AlCuSiO4 (Imma) by GGA-PBEsol → lowest optical phonon at the zone centre (negative if imaginary) -69.22 cm⁻¹
antiperovskite SnSr3O (Pm-3m), -0.8% uniaxial strain parallel to [001] by GGA-PBEsol (remark: without LO-TO splitting) → top optical phonon 261 cm⁻¹